Simulation summary

At the r2SCAN ΔSCF on r2SCAN+rVV10 geometries level, a surface Si atom (bonded to 2 O and C, and to O of the adsorbate; 1.8 Å below the adsorbate-free surface's top heavy atom) beside reacted tBuCOOH (turned into C6H13O2 (with CH3 from the slab, on Si)) on amorphous SiO2 with 4.1 Si-CH3 per nm² (coverage 0.69 per nm²) (remark: its lab check passed, but had no case like this; one small patch, and a learned potential made the glass; other products may be lower) shows a core-level Si 2p3/2 binding energy (from the vacuum level of the adsorbate-free surface, calibrated to one measured line) of 107.01 eV, a core-level Si 2p3/2 binding-energy shift (relative to the substrate's own line) of -1.08 eV, an initial-state part of the Si 2p3/2 shift (relative to the substrate's own line) of -0.92 eV and a final-state (screening) part of the Si 2p3/2 shift (relative to the substrate's own line) of -0.16 eV. According to HSE06 ΔSCF on r2SCAN+rVV10 geometries, a Si atom (in a molecule with no bond to the surface; bonded to N and 3 C) of intact adsorbed SiMe3(NMe2) on (2×1)-reconstructed Si(100) surface with one Si–OH and one Si–H per dimer, all Si–OH on the same side of the row (areal coverage of 0.85 per square nanometer) (remark: its lab check passed, but had no case like this) has a core-level Si 2p3/2 binding energy (from the vacuum level of the adsorbate-free surface, calibrated to one measured line) of 105.47 eV and a core-level Si 2p3/2 binding-energy shift (relative to the substrate's own line) of 1.79 eV.